Simulation summary

Crystal; Symmetry; Functional; Remark; Energy of mixing ΔE_mix (reference states: BaGa2Se4 and BaAl2Se4, both in space group Cccm) [meV atom⁻¹]
Ba2Al3GaSe8; Pm, #6; HSE; doubtful: it includes the strain energy of another functional's geometry; 0.594